Computed values

formula  system  functional  remark  quadrupole coupling C_Q of ⁶⁷Zn [MHz]  field-gradient asymmetry η
amorphous InGaZnO4 (cooled at 270 K/ps)  Zn atom (bonded to 4 O; 3.58 Å from the defect) at an O vacancy (charge 0; the missing O was bonded to 1 In and 2 Zn; nearest metals Zn at 1.7 Å, Zn at 1.7 Å, In at 2.5 Å, Ga at 3.6 Å and Zn at 3.6 Å)  r2SCAN  such values missed their lab check; a learned potential made the glass  24.0  0.50